formula  case  method  remark  E<sub>B</sub>(As 3d5/2) (adsorbate-free surface E<sub>vac</sub> = 0, calibrated to one experimental line) [eV]
bare InAs(110)  surface As atom (bonded to 3 In, and to Hf of the adsorbate; 0.2 Å below the adsorbate-free surface's top heavy atom) beside the adsorbed product of the step Hf(NMe2)4 → Hf(NMe2)3* + NMe2*, coverage 0.64 per nm²  HSE06 ΔSCF on r2SCAN+rVV10 geometries  its lab check passed, but had no case like this; its calibration, in a metal, may not carry over; the product may have lower forms  45.37
clean GaAs(110) slab  surface As atom (bonded to 3 Ga, and to B of the adsorbate; 0.3 Å below the adsorbate-free surface's top heavy atom) beside intact adsorbed BCl3, θ = 0.74 nm⁻²  HSE06 ΔSCF on r2SCAN+rVV10 geometries  its lab check passed, but had no case like this; its calibration, in a metal, may not carry over  46.23